First-principles data

reaction Al(iPr-amd)(CH3)* → Al(iPr-amd)* + CH3* on Al/Cu-terminated θ-CuAl2(101), iPr-amd: N,N'-diisopropylacetamidinate by harmonic transition-state theory on r²SCAN+rVV10//rev-vdW-DF2 (remark: the same calculation in rev-vdW-DF2 missed its lab check on barriers) -> log10 of the forward rate coefficient in s⁻¹ at 200 °C 7.4, log10 of the forward rate coefficient in s⁻¹ at 300 °C 8.5, log10 of the forward rate coefficient in s⁻¹ at 400 °C 9.3, log10 of the site-normalized backward rate constant in s⁻¹ at unit coverages, 300 °C 11.0
zirconium boride (P6/mmm), vacancy-assisted Sc migration, Zr-site substitutional–vacancy pair, vacancy also on the Zr site by PBEsol on r²SCAN geometries (remark: not checked against measurements; may not be converged with the cell's size) -> Eb(solute–vacancy), with Eb > 0 for attraction -0.19 eV
hydroxylated α-cristobalite SiO2(101) (4.9 OH/nm², single silanols), etch step (*CH2)SiF3 + HF(g) + NH3(g) → *CH3 + NH3(g) + SiF4(g) (HF breaking the last Si-C back bond, with NH3 as the proton's relay), 1.63 nm² slab model by HSE06-D3(BJ)//r²SCAN+rVV10 with a CCSD(T) cluster correction (remark: r2SCAN+rVV10 missed its lab check on barriers; a barrierless path may exist; a higher saddle may lie on the way; a proton is already shared or passed in the adsorbed state; the saddle covers only a later part of the step) -> activation energy Ea with respect to the adsorbed reactant state 1.60 eV
wurtzite gallium mononitride, Mn substitutional on Ga paired with the Ga vacancy, charge -3, spin 2, about Cs symmetry, nucleus: Mn with 4 N at 1.83 to 2.07 Å, part of the defect and with the most spin by PBEsol on HSE06 geometries (remark: not checked against measurements; may be spin-contaminated) -> ⁵⁵Mn quadrupole coupling constant CQ -35.2 MHz